First-principles data

According to DFT-r2SCAN, Na2ScInCl6 in R3 (lattice parameters set to Na2ScInBr6 values) (remark: without LO-TO splitting) has a highest-frequency Γ mode without LO–TO splitting of 265 cm^-1.
At the PET-MAD-S 1.6 (machine-learned potential) level, Sn2SiC in P3m1 (remark: without LO-TO splitting) shows a highest-frequency Γ mode without LO–TO splitting of 827 cm^-1.
At the rigid-ion Morse (force field) level, Mg6TiO8 in Fm-3m (ε_[001] = -1.5%, uniaxial) (remark: without LO-TO splitting) shows a highest-frequency Γ mode without LO–TO splitting of 784 cm^-1.
According to HSE03, LaCoGa5 in P4/mmm (remark: without LO-TO splitting) has a highest-frequency Γ mode without LO–TO splitting of 230 cm^-1.
At the DFT-r2SCAN level, Ti2GaN in R-3m (remark: without LO-TO splitting) shows a highest-frequency Γ mode without LO–TO splitting of 597 cm^-1.
At the DFT-PBEsol level, B2 TiRu (under +6.75% shear between [001] and [110]) (remark: without LO-TO splitting) shows a highest-frequency Γ mode without LO–TO splitting of 250 cm^-1.
At the MACE-MPA-0 (machine-learned potential) level, SnGeSSe in R3m (remark: without LO-TO splitting) shows a highest-frequency Γ mode without LO–TO splitting of 217 cm^-1.
According to PET-MAD-S 1.6 (machine-learned potential), Cd3Hg2S4Te in R3m (remark: without LO-TO splitting) has a highest-frequency Γ mode without LO–TO splitting of 289 cm^-1.
At the DFT-PBEsol level, Na2TaBiO6 in R3 (under an applied pressure of 4 GPa) (remark: without LO-TO splitting) shows a highest-frequency Γ mode without LO–TO splitting of 829 cm^-1.
At the DFT-HSE06 level, Cu2HgSnSTe2Se in Cm (remark: without LO-TO splitting) shows a highest-frequency Γ mode without LO–TO splitting of 307 cm^-1.
At the r²SCAN+D3(BJ) level, Ba2CdH6 in Fm-3m (remark: without LO-TO splitting) shows a highest-frequency Γ mode without LO–TO splitting of 1245 cm^-1.
At the DFT-PBEsol level, MnGaSn in I4mm (lattice parameters set to MnAlSn values) (remark: without LO-TO splitting) shows a highest-frequency Γ mode without LO–TO splitting of 256 cm^-1.
At the DFT-HSE06 level, KB3S5 in P1 (+2.4% uniaxial strain along [010], other dimensions held) (remark: without LO-TO splitting) shows a highest-frequency Γ mode without LO–TO splitting of 982 cm^-1.
At the DFT-PBEsol level, Zn2HfO4 in Fd-3m (remark: without LO-TO splitting) shows a highest-frequency Γ mode without LO–TO splitting of 760 cm^-1.
According to MACE-MPA-0 (machine-learned potential), SnCSi in P-3m1 (remark: without LO-TO splitting) has a highest-frequency Γ mode without LO–TO splitting of 609 cm^-1.
According to DFT-HSE06, TiCuZnGe in Pmmm (remark: without LO-TO splitting) has a highest-frequency Γ mode without LO–TO splitting of 304 cm^-1.